DFT results

Cs₂RbCr₂Br₇ (No. 139)
functional: r²SCAN+U+rVV10
mean Bader charge (Cs): 0.84 e
mean Bader charge (Rb): 0.87 e
mean Bader charge (Cr): 1.26 e
mean Bader charge (Br): -0.72 e

Cs₂TiTe₃ (No. 63)
functional: r²SCAN+rVV10
mean Bader charge (Cs): 0.78 e
mean Bader charge (Ti): 1.51 e
mean Bader charge (Te): -1.02 e

Au6GaGe2 (C2/m)
functional: DFT-r2SCAN
mean Bader charge (Au): -0.28 e
mean Bader charge (Ga): 0.71 e
mean Bader charge (Ge): 0.49 e

CaLaAgSi3 (Fmmm)
functional: DFT-r2SCAN
mean Bader charge (Ca): 1.41 e
mean Bader charge (La): 1.50 e
mean Bader charge (Ag): -0.82 e
mean Bader charge (Si): -0.70 e

beta-potassium ditelluride
functional: r²SCAN+rVV10
mean Bader charge (K): 0.79 e
mean Bader charge (Te): -0.79 e

Cu₃GeO₄ (No. 31)
functional: r²SCAN+U
mean Bader charge (Cu): 0.85 e
mean Bader charge (Ge): 2.43 e
mean Bader charge (O): -1.24 e

Zr3CuAl3Ge2 (P-62m)
functional: DFT-r2SCAN
mean Bader charge (Zr): 1.32 e
mean Bader charge (Cu): -2.51 e
mean Bader charge (Al): 1.03 e
mean Bader charge (Ge): -2.27 e

Sr₂InSn₂ (No. 128)
functional: DFT-r2SCAN
mean Bader charge (Sr): 1.33 e
mean Bader charge (In): -0.38 e
mean Bader charge (Sn): -1.14 e

Cs₂CuVSe₄ (No. 70)
functional: r²SCAN+rVV10
mean Bader charge (Cs): 0.80 e
mean Bader charge (Cu): 0.39 e
mean Bader charge (V): 1.42 e
mean Bader charge (Se): -0.85 e

Pb2GaAlS5 (Cmc21)
functional: DFT-r2SCAN
mean Bader charge (Pb): 1.10 e
mean Bader charge (Ga): 1.30 e
mean Bader charge (Al): 2.33 e
mean Bader charge (S): -1.17 e

Zn₅Ga₂Al₂ (No. 74)
functional: DFT-r2SCAN
mean Bader charge (Zn): -0.27 e
mean Bader charge (Ga): -0.12 e
mean Bader charge (Al): 0.81 e

La₂In₈Al (No. 123)
functional: DFT-r2SCAN
mean Bader charge (La): 1.26 e
mean Bader charge (In): -0.38 e
mean Bader charge (Al): 0.54 e